tausonite (strontium titanate), Li(Sr) center, atoms exchanged with reservoirs of the pure elements; rev-vdW-DF2 with HSE06 band edges (remark: not checked against measurements); defect formation enthalpy with the Fermi energy at midgap 4.00 eV; equilibrium charge state for a mid-gap Fermi level -1 e
rhombohedral perovskite lanthanum aluminate, Sn(Al) center, atoms exchanged with reservoirs of the pure elements; rev-vdW-DF2 with HSE06 band edges (remark: not checked against measurements); defect formation enthalpy with the Fermi energy at midgap 5.18 eV; equilibrium charge state for a mid-gap Fermi level 1 e